Calculated properties

formula	symmetry	system	theory	computed band gap [eV]
Be₄Te₃O	P4̄3m	-	LDA (VWN)	0.00
Ca₂PF	Pmmn	-	HSE06	1.92
TiTa₂Ru₅Al₂	P4/mmm	-	SOGGA	0.00
SrPb₅Te₆	C2/m	under 1.5 GPa	HSE06	1.49